{"formula": "arsenic(III) selenide (As2Se3)", "sg": "P-3m1, trigonal", "case": "atomically thin sheet, 1 layer thick", "xc": "HSE06+D3", "average distance from each atom to its closest neighbor [Å]": 2.632, "thickness d from the bottommost to the topmost atom [Å]": 6.382, "unit-cell parameter a [Å]": 3.739}
{"formula": "Ir3Ni7", "sg": "C2/m", "case": "(110) surface, 10.4 Å film", "xc": "r2SCAN", "average distance from each atom to its closest neighbor [Å]": 2.454, "z_max − z_min of the slab's atomic positions [Å]": 9.419, "minimum distance between any two atoms [Å]": 2.409}
{"formula": "WSi", "case": "(101) film, about 11 Å thick, with Al for the outermost Si", "xc": "PBEsol", "average distance from each atom to its closest neighbor [Å]": 2.563, "thickness d from the bottommost to the topmost atom [Å]": 10.37, "separation between a replacement atom and the closest atom in the rest of the thin film [Å]": 2.613}
{"formula": "CoNiCu3", "sg": "R3m, rhombohedral", "case": "(11-20) surface, 5.0 Å thick layer", "xc": "r2SCAN", "average distance from each atom to its closest neighbor [Å]": 2.389, "z_max − z_min of the slab's atomic positions [Å]": 3.624, "minimum distance between any two atoms [Å]": 2.347}
{"formula": "indium monophosphide (InP)", "case": "(110)-oriented film, thickness ~10 Å, Sb replacing the outermost P atoms", "xc": "PBEsol", "average distance from each atom to its closest neighbor [Å]": 2.563, "thickness d from the bottommost to the topmost atom [Å]": 9.516, "separation between a replacement atom and the closest atom in the rest of the thin film [Å]": 2.731}
{"formula": "Zr3Mn3Ge2Si", "sg": "P-62m, hexagonal", "case": "(10-10) surface, 17.0 Å thick layer", "xc": "PBEsol", "average distance from each atom to its closest neighbor [Å]": 2.541, "z_max − z_min of the slab's atomic positions [Å]": 15.69, "minimum distance between any two atoms [Å]": 2.381}
{"formula": "SnSeTe", "sg": "Pnma, orthorhombic", "case": "(0 1 0) surface, 8.0 Å thick layer", "xc": "PBEsol", "average distance from each atom to its closest neighbor [Å]": 2.681, "z_max − z_min of the slab's atomic positions [Å]": 6.314, "minimum distance between any two atoms [Å]": 2.577}
{"formula": "MnCo4Pd", "sg": "P2/m, monoclinic", "case": "(1 1 0) surface, 6.6 Å thick layer", "xc": "PBEsol", "average distance from each atom to its closest neighbor [Å]": 2.384, "z_max − z_min of the slab's atomic positions [Å]": 5.442, "minimum distance between any two atoms [Å]": 2.289}
{"formula": "Rb4GaI5", "sg": "I4, tetragonal", "case": "(1 0 0) surface, 5.6 Å thick layer", "xc": "r2SCAN", "average distance from each atom to its closest neighbor [Å]": 3.386, "z_max − z_min of the slab's atomic positions [Å]": 5.273, "minimum distance between any two atoms [Å]": 2.806}
{"formula": "GaAlP2", "sg": "P2/m, monoclinic", "case": "(0 0 1) surface, 6.5 Å thick layer", "xc": "HSE06", "average distance from each atom to its closest neighbor [Å]": 2.289, "z_max − z_min of the slab's atomic positions [Å]": 7.506, "minimum distance between any two atoms [Å]": 2.287}
{"formula": "Mg4AgGa5", "sg": "P4/mmm, tetragonal", "case": "(1 0 1) surface, 11.9 Å thick layer", "xc": "r2SCAN", "average distance from each atom to its closest neighbor [Å]": 2.732, "z_max − z_min of the slab's atomic positions [Å]": 11.53, "minimum distance between any two atoms [Å]": 2.549}
{"formula": "HfNb2WN4", "sg": "P-6m2, hexagonal", "case": "(11-20) surface, 5.9 Å thick layer", "xc": "r2SCAN", "average distance from each atom to its closest neighbor [Å]": 2.067, "z_max − z_min of the slab's atomic positions [Å]": 4.505, "minimum distance between any two atoms [Å]": 1.988}
{"formula": "Ir8Pt", "sg": "I4/mmm, tetragonal", "case": "(1 0 0) surface, 8.1 Å thick layer", "xc": "r2SCAN", "average distance from each atom to its closest neighbor [Å]": 2.603, "z_max − z_min of the slab's atomic positions [Å]": 6.515, "minimum distance between any two atoms [Å]": 2.561}
{"formula": "clinopyroxene CaZnGe2O6", "sg": "C2/c", "case": "(001) surface, 10.5 Å film", "xc": "HSE06", "average distance from each atom to its closest neighbor [Å]": 1.822, "z_max − z_min of the slab's atomic positions [Å]": 9.364, "minimum distance between any two atoms [Å]": 1.713}
{"formula": "Ru4FeIr4", "sg": "I4/mmm, tetragonal", "case": "(1 0 1) surface, 3.4 Å thick layer", "xc": "PBEsol", "average distance from each atom to its closest neighbor [Å]": 2.468, "z_max − z_min of the slab's atomic positions [Å]": 2.116, "minimum distance between any two atoms [Å]": 2.453}
{"formula": "Si7C", "sg": "I-42m", "case": "(100) surface, 12.9 Å film", "xc": "r2SCAN", "average distance from each atom to its closest neighbor [Å]": 2.104, "z_max − z_min of the slab's atomic positions [Å]": 11.28, "minimum distance between any two atoms [Å]": 1.931}
{"formula": "CuPtF6", "sg": "R-3, rhombohedral", "case": "(10-10) surface, 7.2 Å thick layer", "xc": "r2SCAN", "average distance from each atom to its closest neighbor [Å]": 1.873, "z_max − z_min of the slab's atomic positions [Å]": 7.870, "minimum distance between any two atoms [Å]": 1.723}
{"formula": "LaZr2Ir2", "sg": "I4/mmm, tetragonal", "case": "(1 0 0) surface, 6.8 Å thick layer", "xc": "r2SCAN", "average distance from each atom to its closest neighbor [Å]": 2.743, "z_max − z_min of the slab's atomic positions [Å]": 4.574, "minimum distance between any two atoms [Å]": 2.520}
{"formula": "Ge2SSe", "sg": "Pmc2_1, orthorhombic", "case": "atomically thin sheet, 4-layer", "xc": "rev-vdW-DF2", "average distance from each atom to its closest neighbor [Å]": 2.488, "thickness d from the bottommost to the topmost atom [Å]": 18.79, "mean spacing of neighbouring layers [Å]": 5.388}
{"formula": "Rh3Ga", "sg": "I4/mmm, tetragonal", "case": "(1 0 0) surface, 7.7 Å thick layer", "xc": "r2SCAN", "average distance from each atom to its closest neighbor [Å]": 2.617, "z_max − z_min of the slab's atomic positions [Å]": 5.813, "minimum distance between any two atoms [Å]": 2.602}
{"formula": "YNi4Ga2Al", "sg": "R-3m, rhombohedral", "case": "(11-20) surface, 8.0 Å thick layer", "xc": "r2SCAN", "average distance from each atom to its closest neighbor [Å]": 2.418, "z_max − z_min of the slab's atomic positions [Å]": 6.212, "minimum distance between any two atoms [Å]": 2.303}
{"formula": "K2Sn3Te5", "sg": "C2/m", "case": "(100) surface, 20.4 Å film", "xc": "HSE06", "average distance from each atom to its closest neighbor [Å]": 3.006, "z_max − z_min of the slab's atomic positions [Å]": 19.36, "minimum distance between any two atoms [Å]": 2.733}
{"formula": "Ir3Zn", "sg": "I4/mmm, tetragonal", "case": "(1 0 0) surface, 7.6 Å thick layer", "xc": "r2SCAN", "average distance from each atom to its closest neighbor [Å]": 2.627, "z_max − z_min of the slab's atomic positions [Å]": 5.951, "minimum distance between any two atoms [Å]": 2.583}
{"formula": "YAgOSe", "sg": "R-3m, rhombohedral", "case": "(11-20) surface, 5.9 Å thick layer", "xc": "HSE06", "average distance from each atom to its closest neighbor [Å]": 2.388, "z_max − z_min of the slab's atomic positions [Å]": 4.835, "minimum distance between any two atoms [Å]": 2.136}